Relaxed structures from a DFT study of one He atom in amorphous GeSe

They can include metastable forms, forms that only their symmetry keeps from distorting, and reference structures, such as a clean host or a free molecule. Many lattices were held, and may come from another functional. Learned potentials proposed many of the starting structures, and made any amorphous part.

A cell of the film with one added He (52 Ge, 1 He and 52 Se atoms), relaxed in r2SCAN+rVV10:
105
Lattice="14.1155 0.3093 -0.1191 0.3107 13.9028 0.3472 -0.1155 0.3459 13.9422" pbc="T T T"
Se 10.94 13.737 0.408
Ge 12.947 8.24 0.489
Ge 9.564 7.136 0.666
Ge 10.982 2.109 0.768
Se 4.235 5.151 0.903
Se 0.465 10.813 0.863
Se 11.692 6.178 0.969
Se 6.736 0.728 1.074
Ge 5.423 11.526 1.435
Se 0.879 7.141 1.559
Ge 13.276 2.162 1.661
Ge 7.284 3.618 1.892
Se 7.667 6.128 1.894
Se 9.436 9.205 1.868
Ge 3.892 9.636 2.075
Ge 1.846 13.342 2.237
Se 0.194 3.894 2.302
Ge 11.73 9.456 2.325
Se 2.912 1.564 2.405
Ge 1.472 9.292 2.435
Ge 9.759 12.646 2.406
Ge 9.491 2.669 2.586
Ge 6.845 12.83 3.134
Se 4.814 7.752 3.25
Se 11.866 11.626 3.261
Se 13.588 0.695 3.542
Ge 5.525 3.059 3.596
Ge 4.76 0.605 3.737
Se 9.696 0.631 3.778
Se 10.622 4.316 3.857
Se 3.241 11.889 3.9
Se 12.476 8.102 4.307
Se 3.796 4.542 4.37
Ge 2.348 2.624 4.583
Ge 0.483 9.038 4.732
Se 7.433 10.023 4.656
Ge 13.96 2.63 5.078
Se 7.231 3.564 5.196
Ge 5.562 8.635 5.32
Ge 11.352 2.889 5.709
Se 9.099 7.081 5.801
Se 1.966 7.565 5.838
Ge 10.738 9.333 5.844
Se 14.145 11.306 5.852
Ge 7.689 1.028 5.957
Se 3.831 1.179 6.029
Ge 2.302 11.722 6.059
Ge 6.723 6.872 6.68
Ge 3.995 10.037 6.75
Ge 7.641 10.832 6.872
Se 0.06 0.514 7.045
Ge 5.926 4.487 7.078
Se 12.129 4.941 7.091
Se 9.393 12.478 7.131
Se 5.54 11.83 7.329
Se 9.512 2.212 7.373
Se 2.318 4.814 7.693
Ge 10.007 5.965 7.748
Ge 2.716 13.55 7.787
Ge 0.75 6.752 7.92
Se 12.048 9.049 7.933
Ge 8.306 4.196 8.063
Se 6.435 0.677 8.286
Ge 8.267 9.312 8.741
Se 6.412 7.791 8.918
Ge 3.2 9.739 9.143
Ge 13.86 1.855 9.155
Ge 10.335 7.955 9.179
Ge 8.441 13.036 9.3
Ge 12.236 3.852 9.495
Se 1.057 10.969 9.528
Ge 5.483 2.719 9.792
Ge 1.952 4.129 9.903
Ge 11.925 12.411 10
Se 1.997 1.797 10.121
Se 2.294 7.717 10.105
Se 7.676 4.084 10.411
Se 13.954 5.294 10.545
Se 8.188 10.965 10.488
Se 10.067 14.146 10.624
Se 4.488 11.103 10.672
Se 13.583 13.999 11.016
Se 3.905 4.681 11.239
Ge 0.663 9.197 11.267
Ge 2.364 12.496 11.271
Se 5.54 0.845 11.41
Ge 10.971 6.985 11.402
Ge 12.429 9.03 11.918
Ge 8.614 2.732 12.225
Se 11.859 11.313 12.234
Ge 5.563 9.401 12.271
Se 8.844 7.811 12.351
Se 10.699 3.778 12.741
He 1.626 6.628 12.713
Ge 1.829 10.63 12.94
Ge 8.607 14.068 12.883
Ge 4.637 1.505 13.543
Ge 3.212 3.779 13.452
Se 6.757 3.906 13.457
Ge 6.096 6.412 13.64
Ge 0.625 3.998 13.739
Se 3.494 9.002 13.694
Se 0.215 1.527 13.751
Se 6.785 10.93 13.805
Se 3.671 13.265 14.188

A cell of the film with one added He (52 Ge, 1 He and 52 Se atoms), relaxed in r2SCAN+rVV10:
105
Lattice="14.1155 0.3093 -0.1191 0.3107 13.9028 0.3472 -0.1155 0.3459 13.9422" pbc="T T T"
Se 10.944 13.747 0.396
Ge 12.906 8.232 0.469
Ge 9.555 7.104 0.721
Ge 10.98 2.121 0.756
Se 4.244 5.159 0.918
Se 0.453 10.811 0.894
Se 11.694 6.155 0.965
Se 6.724 0.718 1.067
Ge 5.388 11.521 1.44
Se 0.875 7.143 1.462
Ge 13.279 2.196 1.63
Ge 7.267 3.566 1.886
Se 7.653 6.08 1.91
Se 9.416 9.085 2.051
Ge 3.875 9.618 2.068
Ge 1.825 13.345 2.227
Se 0.192 3.918 2.322
Ge 11.721 9.427 2.345
Se 2.906 1.559 2.4
Ge 1.46 9.264 2.433
Ge 9.753 12.642 2.392
Ge 9.487 2.653 2.583
Ge 6.827 12.821 3.128
Se 4.819 7.753 3.256
Se 11.855 11.609 3.252
Se 13.571 0.711 3.503
Ge 5.517 3.035 3.604
Ge 4.743 0.587 3.738
Se 9.695 0.614 3.77
Se 10.598 4.316 3.852
Se 3.196 11.883 3.895
Se 12.494 8.08 4.316
Se 3.794 4.528 4.371
Ge 2.345 2.613 4.579
Ge 0.492 9.016 4.74
Se 7.403 10.041 4.677
Ge 13.954 2.646 5.034
Se 7.224 3.554 5.197
Ge 5.541 8.639 5.332
Ge 11.355 2.913 5.713
Se 9.08 7.081 5.798
Ge 10.736 9.321 5.84
Se 14.127 11.288 5.847
Se 1.986 7.571 5.868
Ge 7.694 1.021 5.97
Se 3.822 1.164 6.028
Ge 2.278 11.715 6.064
Ge 6.705 6.872 6.682
Ge 3.977 10.036 6.768
Ge 7.615 10.844 6.889
Se 0.052 0.537 7.01
Ge 5.918 4.481 7.077
Se 12.124 4.98 7.082
Se 9.388 12.467 7.136
Se 5.514 11.839 7.349
Se 9.518 2.216 7.378
Se 2.315 4.827 7.698
Ge 9.99 5.97 7.745
Ge 2.691 13.547 7.782
Se 12.026 9.04 7.942
Ge 0.799 6.788 7.984
Ge 8.3 4.193 8.06
Se 6.448 0.674 8.297
Ge 8.24 9.314 8.745
Se 6.392 7.787 8.923
Ge 13.889 1.924 9.093
Ge 10.3 7.958 9.18
Ge 3.21 9.719 9.169
Ge 8.453 13.029 9.31
Ge 12.262 3.893 9.482
Se 1.031 10.888 9.547
Ge 5.475 2.728 9.796
Ge 1.979 4.143 9.913
Ge 12.023 12.47 9.889
Se 2.026 1.811 10.075
Se 2.393 7.684 10.171
Se 7.671 4.097 10.41
Se 8.179 10.96 10.498
Se 13.988 5.307 10.573
Se 10.087 14.122 10.626
Se 4.476 11.106 10.69
Se 13.606 14.079 10.951
Se 3.931 4.686 11.249
Ge 0.69 9.128 11.306
Ge 2.325 12.476 11.255
Se 5.529 0.853 11.408
Ge 10.911 6.997 11.414
Ge 12.445 8.995 11.884
Se 12.209 11.352 12.104
Ge 8.608 2.739 12.215
Ge 5.537 9.387 12.282
Se 8.844 7.893 12.42
Se 10.684 3.793 12.733
Ge 8.609 14.084 12.867
Ge 1.799 10.625 12.954
Ge 4.622 1.505 13.542
Ge 3.218 3.799 13.461
Se 6.747 3.899 13.451
He 9.622 11.248 13.481
Se 0.219 1.618 13.709
Ge 6.105 6.41 13.651
Se 3.476 8.986 13.697
Ge 0.651 4.095 13.758
Se 6.747 10.892 13.837
Se 3.653 13.262 14.174

A cell of the film with one added He (52 Ge, 1 He and 52 Se atoms), relaxed in r2SCAN+rVV10:
105
Lattice="14.1155 0.3093 -0.1191 0.3107 13.9028 0.3472 -0.1155 0.3459 13.9422" pbc="T T T"
Se 11.014 13.709 0.432
Ge 12.951 8.23 0.48
Ge 11.016 2.104 0.752
Ge 9.613 7.149 0.769
Se 4.34 5.152 0.85
Se 0.487 10.796 0.87
Se 11.733 6.151 0.972
Se 6.769 0.682 1.068
Se 0.921 7.135 1.466
Ge 5.454 11.489 1.47
Ge 13.312 2.194 1.637
Ge 7.269 3.521 1.849
Se 7.67 6.07 1.822
Ge 3.928 9.581 2.053
Se 9.474 9.082 2.158
Ge 1.852 13.326 2.227
Se 0.24 3.916 2.308
Se 2.943 1.538 2.374
Ge 1.505 9.264 2.423
Ge 11.782 9.432 2.368
Ge 9.796 12.621 2.417
Ge 9.507 2.662 2.56
Se 4.822 7.694 3.232
Ge 6.86 12.813 3.163
Se 11.9 11.607 3.299
Se 13.596 0.714 3.514
Ge 5.531 3.016 3.594
Ge 4.749 0.559 3.747
Se 9.747 0.634 3.775
Se 10.619 4.327 3.825
Se 3.222 11.878 3.896
Se 3.81 4.519 4.335
Se 12.541 8.066 4.323
Ge 2.342 2.613 4.533
Ge 0.534 9.001 4.737
Se 7.386 9.998 4.661
Ge 13.965 2.625 5.081
Se 7.254 3.593 5.15
Ge 5.529 8.585 5.311
Ge 11.365 2.907 5.675
Ge 7.736 1.03 5.843
Se 9.066 7.043 5.837
Ge 10.744 9.296 5.819
Se 2.008 7.539 5.871
Se 14.157 11.263 5.853
Se 3.814 1.162 6.016
Ge 2.304 11.697 6.065
Ge 6.686 6.841 6.689
Ge 3.974 9.986 6.754
Ge 7.619 10.812 6.866
Se 0.046 0.5 7.034
Ge 5.934 4.433 7.073
Se 12.123 4.946 7.087
Se 9.375 12.461 7.091
Se 9.528 2.174 7.313
Se 5.509 11.787 7.325
Se 2.299 4.796 7.702
Ge 10.002 5.941 7.784
Ge 2.705 13.536 7.78
Se 12.019 9.053 7.93
Ge 0.769 6.747 7.955
Ge 8.314 4.136 8.053
Se 6.422 0.597 8.202
Ge 8.237 9.291 8.728
Se 6.295 7.873 8.864
Ge 13.85 1.843 9.148
Ge 10.326 7.958 9.196
Ge 3.209 9.699 9.161
Ge 8.451 13.015 9.276
Ge 12.231 3.842 9.489
Se 1.079 10.949 9.551
Ge 5.444 2.453 9.725
Ge 1.95 4.111 9.918
Ge 11.941 12.397 9.972
Se 1.983 1.779 10.118
Se 2.311 7.686 10.172
Se 7.611 3.751 10.336
He 8.272 6.413 10.438
Se 8.193 10.953 10.468
Se 13.947 5.273 10.562
Se 10.073 14.126 10.602
Se 4.515 11.072 10.675
Se 13.578 13.988 11.004
Se 3.904 4.679 11.209
Ge 0.698 9.194 11.3
Ge 2.416 12.479 11.29
Se 5.576 0.66 11.421
Ge 10.939 7.055 11.463
Ge 12.467 9.034 11.912
Ge 8.648 2.605 12.227
Se 11.879 11.312 12.212
Ge 5.619 9.391 12.29
Se 9.022 8.198 12.526
Se 10.701 3.732 12.695
Ge 8.679 13.961 12.899
Ge 1.871 10.621 12.958
Ge 3.258 3.8 13.412
Se 6.803 3.834 13.405
Ge 4.665 1.454 13.517
Ge 6.197 6.362 13.54
Se 0.247 1.602 13.714
Se 3.533 8.967 13.682
Ge 0.698 4.07 13.752
Se 6.835 10.878 13.867
Se 3.697 13.21 14.215

A cell of the film with one added He (52 Ge, 1 He and 52 Se atoms), relaxed in r2SCAN+rVV10:
105
Lattice="14.1155 0.3093 -0.1191 0.3107 13.9028 0.3472 -0.1155 0.3459 13.9422" pbc="T T T"
Se 10.913 13.773 0.408
Ge 12.934 8.255 0.466
Ge 9.573 7.14 0.672
Ge 10.959 2.137 0.793
Se 4.218 5.204 0.92
Se 0.462 10.833 0.866
Se 11.703 6.198 0.996
Se 6.724 0.744 1.082
Se 0.908 7.159 1.434
Ge 5.415 11.543 1.424
Ge 13.263 2.221 1.661
Se 9.444 9.229 1.837
Ge 7.291 3.644 1.924
Se 7.69 6.142 1.935
Ge 3.894 9.637 2.041
Ge 1.809 13.365 2.234
Se 0.18 3.942 2.349
Ge 11.738 9.471 2.313
Se 2.887 1.581 2.402
Ge 1.476 9.285 2.404
Ge 9.754 12.657 2.404
Ge 9.482 2.658 2.626
Ge 6.839 12.831 3.13
Se 4.801 7.751 3.223
Se 11.864 11.639 3.251
Se 13.576 0.721 3.524
Ge 5.517 3.05 3.591
Ge 4.739 0.602 3.714
Se 9.685 0.612 3.8
Se 10.627 4.301 3.886
Se 3.196 11.906 3.877
Se 12.48 8.096 4.281
Se 3.799 4.538 4.379
Ge 2.349 2.623 4.595
Se 7.425 10.007 4.632
Ge 0.489 9.025 4.709
Ge 13.961 2.645 5.07
Se 7.216 3.499 5.211
Ge 5.548 8.628 5.297
Ge 11.36 2.881 5.745
Se 9.09 7.063 5.785
Se 1.974 7.571 5.835
Ge 10.731 9.314 5.827
Se 14.135 11.293 5.83
Ge 7.669 0.974 5.995
Se 3.831 1.165 6.021
Ge 2.285 11.723 6.05
Ge 6.703 6.846 6.639
Ge 3.982 10.033 6.737
Ge 7.63 10.795 6.855
Se 0.066 0.546 7.052
Ge 5.905 4.468 7.063
Se 12.146 4.981 7.063
Se 9.391 12.42 7.147
Se 5.539 11.82 7.301
Se 9.493 2.194 7.385
Se 2.361 4.841 7.685
Ge 9.997 5.944 7.732
Ge 2.706 13.548 7.782
Se 12.029 9.025 7.921
Ge 0.792 6.775 7.954
Ge 8.282 4.186 8.067
Se 6.429 0.648 8.319
Ge 8.231 9.256 8.716
Se 6.377 7.741 8.884
Ge 13.896 1.934 9.15
Ge 10.312 7.929 9.16
Ge 3.201 9.752 9.15
Ge 8.395 12.954 9.302
Ge 12.395 4.038 9.517
Se 1.028 10.945 9.527
Ge 5.469 2.766 9.816
Ge 2.057 4.15 9.902
Ge 11.956 12.426 9.962
Se 2.041 1.818 10.127
He 10.17 2.739 10.1
Se 2.34 7.727 10.157
Se 7.636 4.149 10.429
Se 8.141 10.876 10.477
Se 14.132 5.409 10.584
Se 10.01 14.001 10.649
Se 4.473 11.154 10.657
Se 13.554 14.082 10.996
Ge 2.32 12.513 11.246
Se 3.991 4.693 11.255
Ge 0.665 9.187 11.286
Se 5.525 0.888 11.427
Ge 10.967 6.989 11.387
Ge 12.427 9.032 11.904
Ge 5.574 9.447 12.237
Se 11.93 11.332 12.197
Ge 8.55 2.792 12.272
Se 8.84 7.791 12.356
Se 10.615 3.873 12.827
Ge 1.812 10.656 12.933
Ge 8.546 14.105 12.915
Ge 3.214 3.822 13.469
Se 6.709 3.946 13.495
Ge 4.613 1.525 13.564
Se 0.197 1.652 13.729
Ge 6.096 6.465 13.691
Se 3.501 9.033 13.659
Ge 0.637 4.124 13.785
Se 6.787 10.965 13.79
Se 3.656 13.281 14.185

A cell of the film with one added He (52 Ge, 1 He and 52 Se atoms), relaxed in r2SCAN+rVV10:
105
Lattice="14.0916 0.0484 0.2731 0.0524 14.2498 0.4409 0.2779 0.4466 14.1601" pbc="T T T"
Se 13.605 0.601 0.399
Se 2.904 1.546 0.421
Se 6.076 2.202 0.356
Se 10.595 6.431 0.45
Ge 0.813 6.454 0.743
Ge 3.354 6.837 0.683
Ge 0.732 2.492 0.85
Se 8.639 13.619 1.007
He 12.178 11.709 1.075
Ge 8.082 3.403 1.2
Se 2.1 10.831 1.375
Se 11.44 3.397 1.71
Ge 8.816 1.155 2.056
Ge 3.37 8.937 2.176
Ge 4.543 1.605 2.442
Se 5.601 9.772 2.629
Ge 8.553 11.721 2.573
Se 3.677 5.264 2.66
Ge 6.053 6.415 2.669
Se 4.552 13.368 2.784
Ge 13.217 6.591 2.904
Se 12.708 8.915 2.978
Ge 11.007 1.5 3.128
Se 0.567 2.692 3.219
Se 0.778 13.194 3.194
Se 7.422 4.33 3.43
Se 8.951 8.011 3.374
Ge 11.552 4.88 3.548
Ge 13.31 0.696 3.761
Ge 6.62 12.897 3.837
Se 7.397 0.857 4.042
Ge 9.311 5.781 4.131
Se 10.393 12.578 4.102
Se 2.368 8.489 4.411
Se 0.268 5.962 4.73
Ge 5.82 9.325 4.97
Ge 3.29 6.151 5.065
Se 5.807 6.821 5.138
Se 3.211 0.801 5.266
Se 10.397 2.122 5.349
Ge 12.118 8.931 5.305
Ge 8.312 9.269 5.353
Ge 12.837 3.939 5.507
Ge 1.43 13.35 5.481
Ge 10.35 10.693 5.604
Se 13.482 0.271 6.107
Se 13.884 10.407 6.068
Se 6.297 12.212 6.143
Ge 3.664 9.672 6.165
Ge 9.196 14.15 6.17
Ge 9.082 5.803 6.576
Ge 1.756 2.301 6.834
Ge 13.104 7.198 6.936
Ge 2.623 11.804 7.033
Se 11.407 5.306 7.217
Ge 4.456 13.488 7.199
Se 8.812 8.041 7.337
Se 3.796 3.582 7.771
Ge 7.61 4.129 7.826
Se 10.633 11.635 7.8
Se 7.33 0.736 7.906
Se 4.083 8.288 8.023
Ge 12.914 10.894 8.178
Ge 2.016 6.868 8.325
Se 1.637 0.545 8.645
Se 10.992 0.557 8.778
Ge 1.071 11.279 8.922
Se 13.579 3.696 9.188
Ge 5.064 14.5 9.431
Ge 9.539 3.947 9.467
Se 6.576 5.733 9.506
Ge 0.894 8.834 9.501
Se 12.555 8.892 9.465
Ge 8.773 0.556 9.706
Ge 11.553 2.637 9.813
Se 5.34 12.033 9.838
Ge 3.008 3.817 9.965
Ge 1.033 2.271 10.145
Ge 8.763 9.669 10.429
Se 10.316 5.953 10.525
Se 2.731 6.058 10.591
Ge 8.253 7.154 10.714
Se 8.433 2.529 11.228
Ge 0.89 12.038 11.313
Se 4.579 2.698 11.411
Ge 6.576 4.225 11.561
Se 8.847 12.921 11.581
Ge 6.614 12.071 11.791
Ge 1.201 9.603 11.863
Se 12.964 13.251 12.035
Ge 13.672 1.197 12.182
Se 11.656 2.398 12.177
Se 6.986 9.775 12.177
Se 10.532 9.527 12.292
Se 3.549 9.573 12.34
Se 2.58 13.376 12.275
Ge 12.092 7.5 12.489
Se 7.62 6.69 13.095
Ge 9.598 5.066 13.403
Ge 3.605 11.669 13.545
Se 0.775 4.826 13.582
Ge 4.364 4.025 13.682
Se 5.709 12.767 13.885
Se 13.948 8.744 13.968
Ge 8.946 8.725 14.118

A cell of the film with one added He (52 Ge, 1 He and 52 Se atoms), relaxed in r2SCAN+rVV10:
105
Lattice="14.0916 0.0484 0.2731 0.0524 14.2498 0.4409 0.2779 0.4466 14.1601" pbc="T T T"
Se 13.732 0.644 0.411
Se 3.018 1.781 0.4
Se 6.13 2.285 0.427
Se 10.584 6.421 0.516
Ge 3.37 6.905 0.478
Ge 0.855 6.497 0.799
Ge 0.801 2.56 0.878
Se 8.677 13.642 0.96
Ge 8.191 3.382 1.227
Se 2.152 10.809 1.325
Se 11.48 3.401 1.756
Ge 8.872 1.13 2.058
Ge 3.449 8.919 2.09
Se 3.892 5.112 2.257
Ge 4.577 1.617 2.478
Ge 6.154 6.373 2.515
Ge 8.597 11.702 2.479
Se 5.633 9.806 2.638
Se 4.565 13.389 2.715
Ge 13.272 6.605 2.994
Se 12.709 8.915 3.008
Ge 11.045 1.489 3.147
Se 0.762 13.136 3.188
Se 0.614 2.675 3.254
Se 7.48 4.329 3.415
Se 8.991 8.015 3.417
Ge 11.598 4.881 3.595
Ge 6.636 12.871 3.741
Ge 13.341 0.677 3.756
Se 7.41 0.822 4.01
Se 10.419 12.543 4.033
Ge 9.35 5.78 4.164
Se 2.334 8.493 4.232
Se 0.26 5.986 4.863
Se 5.839 6.787 4.996
Ge 5.811 9.343 4.98
Se 3.173 0.737 5.222
Ge 12.072 8.909 5.318
Se 10.403 2.091 5.362
Ge 3.406 6.237 5.439
Ge 8.318 9.259 5.385
Ge 1.414 13.277 5.477
Ge 12.852 3.928 5.562
Ge 10.346 10.706 5.578
Ge 3.527 9.615 6.03
Se 6.274 12.139 6.041
Se 13.887 10.322 6.114
Ge 9.199 14.128 6.154
Se 13.527 14.461 6.543
Ge 9.041 5.785 6.601
Ge 1.679 2.263 6.774
Ge 12.999 7.191 6.996
Ge 2.614 11.76 7.066
Ge 4.471 13.444 7.131
Se 11.36 5.252 7.246
Se 8.839 8.034 7.357
Se 3.659 7.723 7.545
Se 3.633 3.745 7.637
Se 7.394 0.736 7.846
Se 10.625 11.661 7.771
Ge 7.555 4.138 7.894
Ge 12.884 10.902 8.187
Se 1.691 0.554 8.63
Ge 1.5 6.703 8.563
Se 11.023 0.554 8.812
He 6.162 9.179 8.83
Ge 5.027 0.309 8.881
Ge 1.026 11.303 8.961
Se 13.572 3.673 9.162
Ge 9.511 3.939 9.507
Se 6.552 5.756 9.572
Ge 0.798 8.881 9.619
Se 12.481 8.976 9.561
Ge 8.792 0.557 9.698
Ge 11.543 2.643 9.844
Se 5.326 12.111 9.819
Ge 3.018 3.812 9.929
Ge 1.049 2.28 10.123
Se 10.313 5.946 10.549
Ge 8.807 9.635 10.494
Se 2.683 6.027 10.639
Ge 8.247 7.133 10.77
Se 8.412 2.49 11.237
Se 4.573 2.618 11.235
Ge 0.87 12.096 11.352
Se 8.866 12.893 11.537
Ge 6.446 4.141 11.612
Ge 6.628 12.078 11.759
Ge 1.149 9.67 11.942
Se 12.96 13.301 12.122
Ge 13.704 1.254 12.206
Se 11.683 2.448 12.216
Se 3.526 9.64 12.242
Se 6.965 9.782 12.167
Se 2.587 13.434 12.267
Se 10.509 9.539 12.412
Ge 12.09 7.537 12.575
Se 7.62 6.653 13.142
Ge 9.619 5.056 13.416
Ge 3.629 11.71 13.496
Se 0.737 4.897 13.638
Se 5.733 12.795 13.849
Ge 4.547 4.376 14.055
Se 13.936 8.791 14.059
Ge 8.924 8.673 14.21

A cell of the film with one added He (52 Ge, 1 He and 52 Se atoms), relaxed in r2SCAN+rVV10:
105
Lattice="14.0916 0.0484 0.2731 0.0524 14.2498 0.4409 0.2779 0.4466 14.1601" pbc="T T T"
Se 13.597 0.6 0.42
Se 2.902 1.536 0.428
Se 6.074 2.198 0.358
Se 10.597 6.425 0.442
Ge 0.823 6.462 0.741
Ge 3.364 6.847 0.671
Ge 0.732 2.491 0.86
Se 8.639 13.612 1
Ge 8.1 3.392 1.166
Se 2.104 10.837 1.373
Se 11.447 3.404 1.708
Ge 8.825 1.151 2.042
Ge 3.379 8.945 2.168
Ge 4.538 1.597 2.444
Se 3.692 5.271 2.642
Ge 6.066 6.437 2.642
Se 5.606 9.784 2.631
Ge 8.56 11.716 2.564
Se 4.551 13.364 2.784
Ge 13.232 6.598 2.904
Se 12.718 8.921 2.973
Ge 11.013 1.504 3.12
Se 0.571 2.685 3.229
Se 0.774 13.186 3.197
Se 7.456 4.353 3.381
Se 8.963 8.023 3.368
Ge 11.569 4.886 3.546
Ge 13.307 0.688 3.764
Ge 6.624 12.896 3.83
Se 7.407 0.857 4.028
Ge 9.332 5.793 4.121
Se 10.405 12.579 4.085
Se 2.376 8.487 4.4
Se 0.275 5.964 4.733
Ge 3.3 6.154 5.044
Ge 5.827 9.329 4.971
Se 5.82 6.821 5.115
Se 3.189 0.791 5.277
Se 10.396 2.125 5.34
He 5.41 3.213 5.347
Ge 12.121 8.93 5.298
Ge 8.32 9.273 5.35
Ge 12.845 3.937 5.506
Ge 1.42 13.333 5.487
Ge 10.359 10.698 5.595
Se 13.471 0.256 6.11
Se 13.892 10.395 6.072
Se 6.295 12.214 6.137
Ge 3.664 9.658 6.17
Ge 9.208 14.149 6.152
Ge 9.085 5.802 6.569
Ge 1.721 2.295 6.854
Ge 13.102 7.197 6.937
Ge 2.622 11.793 7.039
Se 11.409 5.301 7.215
Ge 4.449 13.483 7.2
Se 8.822 8.041 7.33
Se 3.738 3.604 7.809
Ge 7.617 4.128 7.83
Se 10.639 11.641 7.792
Se 7.332 0.721 7.896
Se 4.081 8.255 8.014
Ge 12.915 10.891 8.177
Ge 2.002 6.857 8.345
Se 1.622 0.546 8.665
Se 10.995 0.562 8.787
Ge 1.066 11.281 8.929
Se 13.573 3.698 9.214
Ge 5.069 14.494 9.43
Ge 9.539 3.952 9.471
Se 6.572 5.734 9.498
Ge 0.892 8.836 9.508
Se 12.553 8.892 9.466
Ge 8.77 0.561 9.701
Ge 11.546 2.64 9.829
Se 5.342 12.029 9.841
Ge 2.978 3.818 10.008
Ge 1.015 2.262 10.176
Ge 8.755 9.674 10.428
Se 10.311 5.97 10.506
Se 2.71 6.064 10.622
Ge 8.243 7.16 10.707
Se 8.42 2.535 11.225
Ge 0.885 12.041 11.323
Se 4.573 2.694 11.421
Ge 6.564 4.231 11.557
Se 8.846 12.928 11.577
Ge 6.616 12.076 11.793
Ge 1.199 9.605 11.87
Se 12.952 13.226 12.09
Ge 13.652 1.185 12.203
Se 11.637 2.39 12.194
Se 6.987 9.781 12.187
Se 10.531 9.523 12.284
Se 3.55 9.579 12.338
Se 2.579 13.382 12.275
Ge 12.096 7.5 12.485
Se 7.622 6.689 13.089
Ge 9.605 5.068 13.376
Ge 3.607 11.676 13.542
Se 0.79 4.824 13.588
Ge 4.358 4.019 13.69
Se 5.709 12.779 13.883
Se 13.945 8.747 13.971
Ge 8.95 8.723 14.113

A cell of the film with one added He (52 Ge, 1 He and 52 Se atoms), relaxed in r2SCAN+rVV10:
105
Lattice="14.0916 0.0484 0.2731 0.0524 14.2498 0.4409 0.2779 0.4466 14.1601" pbc="T T T"
Se 6.083 2.196 0.348
Se 13.594 0.626 0.405
Se 2.904 1.543 0.425
Se 10.493 6.494 0.549
Ge 3.352 6.844 0.69
Ge 0.809 6.471 0.761
Ge 0.736 2.506 0.853
Se 8.652 13.632 0.999
Ge 8.073 3.403 1.216
Se 2.104 10.832 1.411
Se 11.445 3.412 1.718
Ge 8.823 1.159 2.06
Ge 3.375 8.935 2.193
Ge 4.561 1.6 2.437
Ge 8.584 11.718 2.542
Se 5.606 9.767 2.645
Se 3.676 5.264 2.665
Ge 6.051 6.408 2.684
Se 4.572 13.362 2.764
Ge 13.22 6.608 2.929
Se 12.717 8.931 2.997
Ge 11.011 1.511 3.138
Se 0.574 2.704 3.222
Se 0.759 13.193 3.191
Se 7.418 4.325 3.448
Se 8.96 8.016 3.388
Ge 11.55 4.893 3.556
Ge 13.315 0.708 3.77
Ge 6.641 12.884 3.815
Se 7.4 0.846 4.04
Ge 9.308 5.784 4.142
Se 10.417 12.568 4.077
Se 2.373 8.479 4.423
Se 0.264 5.97 4.756
Ge 5.822 9.329 4.987
Ge 3.294 6.139 5.075
Se 3.225 0.774 5.23
Se 5.809 6.817 5.153
Ge 12.114 8.933 5.319
Se 10.393 2.132 5.36
Ge 8.315 9.27 5.364
Ge 12.832 3.941 5.508
Ge 1.43 13.334 5.475
Ge 10.353 10.699 5.597
Se 13.499 0.275 6.117
Se 13.887 10.393 6.095
Se 6.306 12.192 6.123
Ge 3.661 9.666 6.176
Ge 9.205 14.154 6.174
Ge 9.08 5.81 6.584
Ge 1.781 2.25 6.826
Ge 13.094 7.202 6.954
Ge 2.622 11.798 7.04
Se 11.405 5.304 7.221
Ge 4.469 13.474 7.171
Se 8.82 8.048 7.349
Se 3.812 3.565 7.752
Ge 7.626 4.119 7.823
Se 10.634 11.641 7.793
Se 7.344 0.718 7.875
Se 4.083 8.291 8.042
Ge 12.91 10.895 8.198
Ge 2.03 6.87 8.348
Se 1.731 0.491 8.651
Se 10.989 0.49 8.795
Ge 1.071 11.277 8.94
Se 13.599 3.538 9.055
Ge 5.049 14.527 9.39
Ge 9.562 3.927 9.453
Se 6.611 5.72 9.504
Ge 0.884 8.834 9.528
Se 12.539 8.913 9.51
Ge 8.763 0.521 9.691
Ge 11.558 2.585 9.785
Se 5.262 12.055 9.833
Ge 3.025 3.801 9.947
Ge 1.058 2.226 10.119
Ge 8.796 9.655 10.435
Se 10.36 5.91 10.548
Se 2.832 6.045 10.585
He 13.704 6.14 10.668
Ge 8.303 7.127 10.716
Se 8.449 2.498 11.208
Ge 0.885 12.038 11.335
Se 4.586 2.673 11.402
Ge 6.592 4.194 11.552
Se 8.81 12.881 11.561
Ge 6.572 12.038 11.763
Ge 1.173 9.603 11.889
Se 6.917 9.724 12.081
Se 12.958 13.238 12.085
Ge 13.685 1.191 12.18
Se 11.694 2.43 12.153
Se 2.565 13.374 12.323
Se 3.52 9.565 12.37
Se 10.458 9.624 12.391
Ge 11.975 7.595 12.597
Se 7.604 6.665 13.076
Ge 9.606 5.082 13.46
Se 0.777 4.846 13.594
Ge 3.598 11.66 13.574
Ge 4.366 4.012 13.672
Se 5.721 12.726 13.882
Se 13.931 8.767 14.009
Ge 8.801 8.755 14.131
